Simulation summary

r2SCAN meta-GGA run on AlSiSbN4 [R3] finished: average electron effective mass = 0.39 m₀
HSE06 hybrid DFT run on Na₃PSe₄ [Pmn2₁, #31], on the lattice of Ag3PSe4 finished: computed direct gap Eg,dir = 2.273 eV
PET-OMat-S (machine-learned potential) run on AuIrCa [Imma, #74] finished: lowest zone-center optical phonon frequency (negative if imaginary) = 50.15 cm-1
r2SCAN meta-GGA run on Cu₃V [P6₃/mmc, #194] finished: net magnetic moment μ = 0.00 Bohr magnetons per atom
r2SCAN meta-GGA run on Hf₃PdCoSi₄ [Cm, #8] finished: electronic density of states near the Fermi level (within about 0.2 eV) = 0.458 states/eV per atom
TPSS run on D022 Pd₃Nb [I4/mmm, #139], at 8 GPa finished: electronic density of states near the Fermi level (within about 0.2 eV) = 0.454 states/eV per atom, mean Fermi speed = 4.678 10⁵ m/s
r2SCAN meta-GGA run on Ge3Si2C [P3m1], -1.5% uniaxial strain along [0001] finished: a = 3.702 Å, c = 18.21 Å, density = 4.395 g/cm³, mean nearest-neighbour distance = 2.181 Å, shortest center-to-vertex distance in the Ge coordination polyhedron = 2.007 Å, maximum distance from Ge to its first-shell neighbors = 2.427 Å
r2SCAN meta-GGA run on Tl₂Te₅ [C2/m, #12] finished: electronic density of states near the Fermi level (within about 0.2 eV) = 0.047 states/eV per atom
r2SCAN+D3(BJ) run on Al₂Se₃S₂ [Cm, #8], +1% uniaxial strain along [010] finished: hole effective mass (harmonic mean over directions) = 2.917 m₀
DFT (PBEsol) run on geikielite (MgTiO3) [R-3], -1.5% uniaxial strain along [0001] finished: strain energy per atom = 1.723 meV atom⁻¹, tension-positive uniaxial stress = -3.511 GPa
mBJ run on Na₅H₄F [R-3m, #166], -0.5% biaxial strain in the (0001) plane finished: hole effective mass (harmonic mean over directions) = 4.591 m₀
AM05 run on LiLuO2 [I41/amd], +0.75% biaxial strain in the (110) plane finished: hole effective mass (harmonic mean over directions) = 0.984 m₀, strain energy per atom = 0.897 meV atom⁻¹, mean in-plane normal stress in the tension-positive convention = 1.594 GPa
HSE06 hybrid DFT run on GeH₂ [Pnma, #62] finished: computed Eg = 0.00 eV
PBEsol+SOC run on CoGdGe₃ [Pmn2₁, #31] finished: net magnetic moment μ = 1.38 Bohr magnetons per atom
MACE-MPA-0+D3(BJ) (machine-learned potential) run on C₄H₆N₄O₄ [R-3, #148], at 6 GPa finished: lowest zone-center optical phonon frequency (negative if imaginary) = 38.45 cm-1
r2SCAN meta-GGA run on Zr4Ti2MoBi [Amm2] finished: formation enthalpy = -0.06 eV atom⁻¹
PET-OMat-S (machine-learned potential) run on ReLi₃H₆ [Fm-3m, #225] (remark: without LO-TO splitting) finished: highest optical phonon frequency at Γ = 2103 cm-1
MS-B86bl run on vacancy-ordered double perovskite ZrCs₂I₆ finished: formation enthalpy = -1.33 eV atom⁻¹
r2SCAN+rVV10 run on Pb₅SiO₈ [P-1, #2] finished: formation enthalpy = -1.58 eV atom⁻¹
SevenNet-l3i5 (machine-learned potential) run on hexagonal GaInO₃, +2.25% shear strain between [1-100] and [0001] finished: strain energy per atom = 1.645 meV atom⁻¹, τ = 1.954 GPa
HSE06+D3(BJ) run on AlSe [P6₃mc, #186] finished: computed Eg = 1.87 eV
HSE06 hybrid DFT run on Hg₃Cd₃Se₅Te [C2/m, #12], on the lattice of Zn3Hg3Se5Te finished: electronic density of states near the Fermi level (within about 0.4 eV) = 0.225 states/eV per atom
SOGGA11 run on anti-B-sesquioxide-type Mg₃N₂ [C2/m, #12] (remark: doubtful) finished: hole effective mass (harmonic mean over directions) = 1.222 m₀
GFN1-xTB (tight binding) run on SbB₃N₄ [Amm2, #38] finished: mean atomic volume = 11.4 Å³/atom
rev-vdW-DF2 run on AlGaSe₃ [Cmc2₁, #36], +1% uniaxial strain along [001] finished: hole effective mass (harmonic mean over directions) = 0.645 m₀, strain energy per atom = 0.758 meV atom⁻¹, tension-positive uniaxial stress = 1.084 GPa
PET-OMat-S (machine-learned potential) run on CuCo [Pm-3m, #221] finished: formation enthalpy = 0.26 eV atom⁻¹
r2SCAN meta-GGA run on Ba3SrNb2O9 [P-3m1], -1.2% uniaxial strain along [11-20] (remark: doubtful) finished: hole effective mass (harmonic mean over directions) = 1.852 m₀
rev-vdW-DF2 run on Ge₂SnSe₂Te₂ [C2/m, #12] finished: formation enthalpy = -0.07 eV atom⁻¹
MACE-MPA-0+D3(BJ) (machine-learned potential) run on Ti₂PbBaO₆ [Pmm2, #25] finished: mean atomic volume = 12.9 Å³/atom
WC run on Hf2Co3Ni4 [C2/m], -2.4% biaxial strain in the (010) plane finished: electronic density of states near the Fermi level (within about 0.2 eV) = 0.942 states/eV per atom, electron spin polarization in an energy window around EF = -26.84 %, maximum atom-resolved spin moment = 1.025 Bohr magnetons
DFT (PBEsol) run on Sn₂Hg₃Se₂Te₃ [C2/m, #12] finished: formation enthalpy = -0.19 eV atom⁻¹
r2SCAN meta-GGA run on Au₂Mg₂Ba [I4/mmm, #139], +1.5% uniaxial strain along [001], other dimensions held finished: mean nearest-neighbour distance = 2.923 Å, shortest center-to-vertex distance in the Au coordination polyhedron = 2.773 Å, maximum distance from Au to its first-shell neighbors = 3.127 Å